Crystal & Space group & Case & Theory & Remark & Result \\
\hline
rhombohedral Y$_2$Sc$_4$AlN$_7$ & No. 166 & neutral missing yttrium atom, 42-atom cell & PBEsol & doubtful & cell spin magnetic moment 0.123 Bohr magnetons; maximum atom-resolved spin moment 0.016 Bohr magnetons \\
rhombohedral La$_8$As$_3$PSe$_4$ & No. 166 & neutral interstitial hydrogen, 32-atom cell & r2SCAN+D4+SOC & - & average DOS within approximately ±0.4 eV of the Fermi level 0.383 states/eV per atom \\
PtAgF6 & R-3 & neutral Ag-on-Pt antisite, 32-atom cell, from the pure elements & r2SCAN+SOC & doubtful: it includes the strain energy of another functional's geometry & E$_f$ 2.22 eV \\
tetragonal Rb$_2$MgI$_4$ & No. 139 & - & PET-OMAD-S (machine-learned potential) & - & G$_H$ 5.20 GPa; VRH-averaged elastic modulus E 13.80 GPa; C11 26.13 GPa; C12 4.13 GPa; C13 8.39 GPa; C33 26.41 GPa \\